Simulation summary

Calculations on TlCd(NO2)3 [R3] with r2SCAN yield a density ρ of 4.93 g/cc, a decomposition energy ΔE_d (compound minus competing phases) of 106 meV atom⁻¹ and a cohesive energy of the solid of 3.63 eV/atom. Calculations on (HNO3)2(Cl2) [P2_1/c] with r2SCAN+D4 yield a density ρ of 1.84 g/cc and a decomposition energy ΔE_d (compound minus competing phases) of 28 meV atom⁻¹. Calculations on TiMnGa [P6_3/mmc] with PBE yield a density ρ of 6.53 g/cc, a decomposition energy ΔE_d (compound minus competing phases) of 44 meV atom⁻¹, a cohesive energy of the solid of 4.24 eV/atom and an electronic DOS g(E_F) of 0.56 per eV per atom. In the lab, MgH2 (P42/mnm) shows a cohesive energy of 658.3 kJ/mol (298 K). In the lab, MgH2 (β, rutile, P42/mnm) shows a density of 1.42 g/cm³ (from unit cell). With r2SCAN, we obtain for MgH2 [Pn-3m] a density ρ of 1.17 g/cc, a decomposition energy ΔE_d (compound minus competing phases) of 168 meV atom⁻¹ and a cohesive energy of the solid of 2.22 eV/atom. In the lab, KRuO4 (I41/a) shows a density of 3.32 g/cm³. Calculations on KRuO4 [I4_1/a] with r2SCAN yield a density ρ of 3.37 g/cc. Calculations on Ti2ZnB2 [P4/mbm] with r2SCAN yield a density ρ of 5.52 g/cc, a decomposition energy ΔE_d (compound minus competing phases) of 123 meV atom⁻¹, a cohesive energy of the solid of 5.30 eV/atom and an electronic DOS g(E_F) of 0.29 per eV per atom. As measured, Cs2NaGdCl6 (Fm-3m) has a density of 3.52 g/cm³. With r2SCAN+rVV10, we obtain for elpasolite Cs2NaGdCl6 a density ρ of 3.58 g/cc, a decomposition energy ΔE_d (compound minus competing phases) of -28 meV atom⁻¹ and a cohesive energy of the solid of 4.00 eV/atom. Calculations on LuSbO4 [C2/c] with r2SCAN+rVV10 yield a density ρ of 8.49 g/cc and a cohesive energy of the solid of 5.71 eV/atom.